| Compound | Symmetry | Case | Functional | Result |
|---|---|---|---|---|
| Ir2SnGe | P-6m2 | 1 + 1 superlattice | SOGGA | mean density of states in a window of roughly ±0.4 eV centred on EF 0.365 states/eV per atom; polycrystalline shear modulus in the Voigt-Reuss-Hill approximation 57.80 GPa; Young's modulus E in the Hill approximation 157.8 GPa; maximum phonon frequency at Γ (simulation cell) 194.9 1/cm; Hill-averaged Poisson ratio 0.365; polycrystalline P-wave velocity 4.455 km/s |
| La2Au2AlInGa4 | #25 | 2/2 superlattice | HSE06 | mean density of states in a window of roughly ±0.4 eV centred on EF 0.228 states/eV per atom |
| Mg2YSi2 | #139 | - | r²SCAN | mean density of states in a window of roughly ±0.4 eV centred on EF 0.395 states/eV per atom |
| Ti2Cu3Ag3 | #25 | 1/1 superlattice | MS0 | mean density of states in a window of roughly ±0.4 eV centred on EF 0.589 states/eV per atom |
| ZrNiAuSi2 | #119 | - | PBEsol | mean density of states in a window of roughly ±0.4 eV centred on EF 0.386 states/eV per atom |
| NbW3 | #71 | - | r²SCAN | mean density of states in a window of roughly ±0.4 eV centred on EF 0.392 states/eV per atom |
| ZrSn | #63 | - | HSE06 | mean density of states in a window of roughly ±0.4 eV centred on EF 0.379 states/eV per atom |
| Zr2CuP2 | #194 | - | PBEsol | mean density of states in a window of roughly ±0.4 eV centred on EF 0.444 states/eV per atom; polycrystalline shear modulus in the Voigt-Reuss-Hill approximation 77.14 GPa; Young's modulus E in the Hill approximation 198.7 GPa; elastic stiffness constant C11 265.9 GPa; elastic stiffness constant C12 121.6 GPa; elastic stiffness constant C13 115.8 GPa |